MgMnAu2 [P4/mmm] | MACE-MPA-0 (machine-learned potential) (remark: without LO-TO splitting) | highest phonon wavenumber at q = 0 (without LO–TO splitting) 230 cm⁻¹
Al3Mn4Ta [P4/mmm] | MACE-MPA-0 (machine-learned potential) (remark: without LO-TO splitting) | highest phonon wavenumber at q = 0 (without LO–TO splitting) 287 cm⁻¹
CdPb2SnTe4 [R3m] | MACE-MPA-0 (machine-learned potential) (remark: without LO-TO splitting) | highest phonon wavenumber at q = 0 (without LO–TO splitting) 133 cm⁻¹
Br5In2K3 [I4/mmm] | DFT-PBEsol (remark: without LO-TO splitting) | highest phonon wavenumber at q = 0 (without LO–TO splitting) 135 cm⁻¹
PdZn5 [Amm2] | MACE-MPA-0 (machine-learned potential) (remark: without LO-TO splitting) | highest phonon wavenumber at q = 0 (without LO–TO splitting) 178 cm⁻¹
MoTa5 [Cmmm] | EAM (force field) (remark: without LO-TO splitting) | highest phonon wavenumber at q = 0 (without LO–TO splitting) 194 cm⁻¹
Au2Ba5Rh [Pbam] | PET-OMAD-S (machine-learned potential) (remark: without LO-TO splitting) | highest phonon wavenumber at q = 0 (without LO–TO splitting) 112 cm⁻¹
CoMoNi2 [Cmcm] | MACE-MPA-0 (machine-learned potential) (remark: without LO-TO splitting) | highest phonon wavenumber at q = 0 (without LO–TO splitting) 240 cm⁻¹